{"formula": "CePtBe", "sg": "Pnma", "xc": "r²SCAN", "crystal density [g/cm3]": 10.35, "E_hull (compound itself excluded from the hull) [meV per atom]": 102, "cohesive energy E_c [eV atom⁻¹]": 5.24, "electronic DOS g(E_F) [per eV per atom]": 1.67}
{"formula": "KScO2", "sg": "I-42d", "experiment": "KScO2 (α-NaFeO2 type, R-3m): density 3.46 g/cm³ (powder)", "xc": "r²SCAN", "crystal density [g/cm3]": 2.72, "E_hull (compound itself excluded from the hull) [meV per atom]": 101, "cohesive energy E_c [eV atom⁻¹]": 5.56}
{"formula": "TaF5", "sg": "I4/m", "experiment": "TaF5 (monoclinic, C2/m): density 5 g/cm³ (298 K)", "xc": "r2SCAN+U", "crystal density [g/cm3]": 5.42}
{"formula": "NiSeS", "sg": "Pc", "xc": "r2SCAN+rVV10", "crystal density [g/cm3]": 5.32, "E_hull (compound itself excluded from the hull) [meV per atom]": 113, "cohesive energy E_c [eV atom⁻¹]": 3.85}
{"formula": "alpha-P4S5", "experiment": "density 2.17 g/cm³ (298 K)", "xc": "r2SCAN+D4", "crystal density [g/cm3]": 2.13, "E_hull (compound itself excluded from the hull) [meV per atom]": 13}
{"formula": "LuThMn2C2", "sg": "P4222", "xc": "PBE", "crystal density [g/cm3]": 9.09, "E_hull (compound itself excluded from the hull) [meV per atom]": 97, "cohesive energy E_c [eV atom⁻¹]": 5.84, "electronic DOS g(E_F) [per eV per atom]": 0.48}
{"formula": "KCu2F6", "sg": "Ima2", "xc": "r²SCAN", "crystal density [g/cm3]": 3.58, "E_hull (compound itself excluded from the hull) [meV per atom]": 5, "cohesive energy E_c [eV atom⁻¹]": 3.64, "electronic DOS g(E_F) [per eV per atom]": 0.13}
{"formula": "NdMnZnGe2", "sg": "I-4m2", "xc": "r²SCAN", "crystal density [g/cm3]": 7.21, "E_hull (compound itself excluded from the hull) [meV per atom]": 3, "electronic DOS g(E_F) [per eV per atom]": 0.32}